Compound & Case & Method & Remark & Spacing between the facing atomic planes of layers 1 and 2 (from the bottom) [Å] & Spacing between the facing atomic planes of layers 2 and 3 (from the bottom) [Å] & Spacing between the facing atomic planes of layers 3 and 4 (from the bottom) [Å] & Spacing between the facing atomic planes of layers 4 and 5 (from the bottom) [Å] & Spacing between the facing atomic planes of layers 5 and 6 (from the bottom) [Å] \\
\hline
6-layer stack of WSe$_2$ in AbA CaC AbA CaC AbA BcB stacking & site letters run upward through the stack, cations lowercase and anions uppercase & rev-vdW-DF2 & not checked against measurements; sensitive to the choice of valence shells & 3.184 & 3.183 & 3.184 & 3.184 & 3.184 \\